At the r2SCAN+rVV10 level, tricarbonyl(trimethylenemethane)ruthenium adsorbed on a full inhibitor layer of (3-aminopropyl)triethoxysilane (bound by APTES + H* → SiC7H18NO2* + C2H6O; 1.4 per nm²), less one molecule per cell, on a-SiO2 with a surface OH coverage of 4.1 per nm² (1.45 nm² cell) (remark: not checked against measurements; one patch of a glass that a learned potential made; the slab has a lower form) shows an energy of molecular adsorption, with negative values meaning bound of -0.79 eV.

At the optB88-vdW//r2SCAN+rVV10 level, butanal adsorbed on β-Si3N4(0001) slab carrying 6.0 OH and 6.0 NH surface groups per nm² (1.50 nm² cell) (remark: not checked against measurements; the slab has a lower form) shows an energy of molecular adsorption, with negative values meaning bound of -0.84 eV.

According to rev-vdW-DF2//r2SCAN+rVV10, bis(tert-butylimido)bis(dimethylamido)molybdenum adsorbed on a full inhibitor layer of ethanol (bound by EtOH → C2H5O* + ½ H2; 6.7 per nm²), less one molecule per cell, on clean (110) surface of tungsten (1.48 nm² cell) (remark: not checked against measurements; the reference layer relaxed to a lower form) has an energy of molecular adsorption, with negative values meaning bound of -0.70 eV.